Computed values

Within r²SCAN, RbKCdF4 (#107) is found to have a mean Bader basin volume (Rb) of 26.1 Å³, a mean Bader basin volume (K) of 21.1 Å³, a mean Bader basin volume (Cd) of 13.5 Å³ and a mean Bader basin volume (F) of 16.9 Å³.

Within r²SCAN, UVB4 (#55) is found to have a mean Bader basin volume (U) of 17.1 Å³, a mean Bader basin volume (V) of 9.1 Å³ and a mean Bader basin volume (B) of 8.5 Å³.

Within r²SCAN, La3MgNi8 (R3m) is found to have a mean Bader basin volume (La) of 19.5 Å³, a mean Bader basin volume (Mg) of 6.3 Å³ and a mean Bader basin volume (Ni) of 15.1 Å³.

Within r²SCAN, Zr4Ti2Ga3N3 (C2/c) is found to have a mean Bader basin volume (Zr) of 13.9 Å³, a mean Bader basin volume (Ti) of 10.0 Å³, a mean Bader basin volume (Ga) of 22.3 Å³ and a mean Bader basin volume (N) of 12.2 Å³.